DFT results

1. amorphous Si3N4 with NH2 and NH site densities of 4.3 and 4.3 nm⁻², respectively, vs. amorphous SiO2 with an OH site density of 4.1 nm⁻², initial uptake of tricarbonyl(trimethylenemethane)ruthenium after the inhibitor (dimethylamino)trimethylsilane (100 Pa; a full layer wherever it stays), gas-phase precursor at a pressure of 10 Pa: transition-state theory on ωB97M-V//r²SCAN+rVV10 (no better than guessing on published processes) (remark: r2SCAN+rVV10 missed its lab check on sticking probabilities; first steps on ideal surfaces, not a film's selectivity; one patch of a glass that a learned potential made; the limits are for a further step that takes 1 s or no time; the reference surface relaxed to a lower form; the slab has a lower form; this approach missed its lab check on selectivity; uptake on SiO2 is rough) log₁₀ of uptake rate on Si3N4 over SiO2 (lower limit, 150 °C) 18.9, log₁₀ of uptake rate on Si3N4 over SiO2 (lower limit, 250 °C) 13.9, upper limit of the base-10 logarithm of the uptake rate on Si3N4 relative to SiO2 at 150 °C 22.0, upper limit of the base-10 logarithm of the uptake rate on Si3N4 relative to SiO2 at 250 °C 18.0